Calculated properties

Formula & Space group & System & Method & Remark & Result \\
\hline
monoclinic AlB₂N₃ & Pm, monoclinic & neutral Al-site vacancy (VAl) (site 1 of 2), 48-atom host supercell & HSE06 & - & computed energy gap between occupied and unoccupied states 1.916 eV; net μ_spin per cell 3 μ_B; largest local magnetic moment (spin contribution) 0.593 μ_B \\
Ga5AlAs2Sb4 & Pmm2 & Sn substituting for Sb (site 4 of 4), 1 in 8 & BEEF-vdW & - & computed energy gap between occupied and unoccupied states 0.000 eV \\
rhombohedral GeSi₆ & R3̄m, rhombohedral & neutral Ge-site vacancy (VGe), 42-atom host supercell & HSE06 & doubtful: a label or description may not fit the structure that was computed & computed energy gap between occupied and unoccupied states 0.000 eV \\
tavorite-type LiFeSO₄F & - & Nb replacing S (NbS), 1/4 substitution & HISS & - & computed energy gap between occupied and unoccupied states 1.224 eV; net μ_spin per cell 1 μ_B; largest local magnetic moment (spin contribution) 4.216 μ_B \\
AuCuF6 & R-3 & Cd substituting for Au, 1 in 4 & TM & doubtful: it relaxed to a cell whose proportions differ from the given one's by over 8% & computed energy gap between occupied and unoccupied states 0.000 eV \\
cristobalite-type GeO₂ & P4₁2₁2, tetragonal & Sc replacing Ge (ScGe), 1/8 substitution & DD-r2SCANH & - & computed energy gap between occupied and unoccupied states 4.105 eV; net μ_spin per cell 1 μ_B; largest local magnetic moment (spin contribution) 0.464 μ_B \\
tetragonal AlBN₂ & P4̄m2, tetragonal & neutral N-site vacancy (VN) (next to 2 Al and 2 B), 32-atom host supercell & PBEsol & - & computed energy gap between occupied and unoccupied states 0.000 eV \\
half-Heusler ScNiBi & - & Sb replacing Bi (SbBi), 1/8 substitution & LDA & - & computed energy gap between occupied and unoccupied states 0.190 eV \\
stannite Cu₂CdGeTe₄ & - & Au replacing Cu (AuCu), doped with 25% gold & HSE06 & - & computed energy gap between occupied and unoccupied states 0.462 eV \\
rhombohedral Cu₂SnCl₆ & R3, rhombohedral & Ag replacing Cu (AgCu) (site 2 of 2), 1/8 substitution & DD-r2SCANH & - & computed energy gap between occupied and unoccupied states 2.878 eV \\
ε-InSe & - & Sc replacing Se (ScSe) (site 2 of 2), 1/16 substitution & LDA & - & computed energy gap between occupied and unoccupied states 0.000 eV \\
AgBiW2O8 & C2/m & neutral W vacancy (4-fold site), 24-atom cell & HSE06 & - & computed energy gap between occupied and unoccupied states 1.310 eV; net μ_spin per cell 2 μ_B; largest local magnetic moment (spin contribution) 0.419 μ_B \\
gamma-TeO2 & P212121 & Br substituting for O (next to 1 Te), 1 in 16 & r2SCAN & - & computed energy gap between occupied and unoccupied states 0.906 eV \\
monoclinic Au₃SnP₇ & P2₁/m, monoclinic & - & vdW-DF3-opt2 & - & computed energy gap between occupied and unoccupied states 0.000 eV \\
rhombohedral Sc₆ReO₁₂ & R3̄, rhombohedral & - & HSE12s & - & computed energy gap between occupied and unoccupied states 1.870 eV; largest local magnetic moment (spin contribution) 0.568 μ_B \\
chalcopyrite CuBS₂ & - & Ge replacing Cu (GeCu), 1/8 substitution & HSE06 & - & computed energy gap between occupied and unoccupied states 0.000 eV \\